Crystal; Symmetry; System; Theory; Result
monoclinic Mg₃TeSe₂ (101) surface; Cc, #9; outermost layer Mg, subsurface MgTeSe₂, from the bulk band edges; r²SCAN+rVV10; E_vac − E_CBM 3.28 eV
rhombohedral ScFe₆Ge₄; R3̄m, #166; neutral Fe vacancy defect (VFe), at the Fe-rich extreme; r2SCAN; "unrelaxed E_form 1.27 eV; total moment difference (final − initial) 3 μ_B"
orthorhombic Sr₂YInS₅ (010) surface; Cmc2₁, #36; outermost layer S, subsurface In, from the bulk band edges; HSE06; valence band maximum below the vacuum level 6.78 eV
Ni₃Ge₀.₇₅Ga₀.₂₅; Pm3̄m, #221; substitutionally disordered alloy; r2SCAN; mean absolute spin magnetic moment within Ni atomic spheres 0.17 μ_B
tetragonal SrMnAsF (101) surface; P4/nmm, #129; outermost layer Sr, subsurface MnF; r2SCAN; sphere-integrated magnetisation of the outermost manganese atoms 4.04 μ_B
triclinic RbTiBr₃ (011) surface; P1̄, #2; outermost layer RbBr, subsurface 2 Br, from the bulk band edges; r²SCAN+U+rVV10; valence band maximum below the vacuum level 4.17 eV
ErNi4Au; F-43m; (111) surface, ending in 3 Ni over Er; r2SCAN; work function 4.79 eV
tetragonal Cu₂HgO₄ (105) surface; I4₁/amd, #141; outermost layer O, subsurface O (out of HgO₃) and 3 Cu and, on the other side, outermost layer HgO₂ (out of HgO₃), subsurface Cu; r2SCAN; "surface energy averaged over both terminations 0.78 J/m²; mean direction-averaged surface stress (tensile positive) -0.4 N/m"
orthorhombic Ba₂SnS₄ (110) surface; Ama2, #40; outermost layer S, subsurface S and S, from the bulk band edges; HSE06; valence band maximum below the vacuum level 6.75 eV
In2Se2S; I41md; N on Se's site; r²SCAN+rVV10 with HSE06 band edges; "zero-phonon transition energy for hole capture by the q = -1 defect 1.18 eV; relaxation energy for hole capture in charge state -1 0.58 eV; mean phonon energy Eph for capture of a hole by the -1 charge state 21 meV; lower bound on the Huang–Rhys factor S for hole capture in charge state -1 27.1; crossing-point barrier for nonradiative multiphonon hole capture by the center in charge state -1 0.16 eV; PL band maximum ħω_max for radiative capture of a VBM hole in charge state -1 0.60 eV"
orthorhombic SnS; Cmcm, #63; neutral Sn vacancy defect (VSn), at the Sn-rich extreme; r²SCAN+rVV10; "unrelaxed E_form 2.61 eV; total moment difference (final − initial) 0.0 μ_B"
wurtz-stannite Cu₂MgSiSe₄; -; F on the Se site (FSe), 4b lattice site, (x, y, z) = (0.23, 0.84, 0.87), growth limit where this defect forms most easily; r²SCAN with HSE06 band edges; defect formation energy E^f for a mid-gap Fermi level 2.41 eV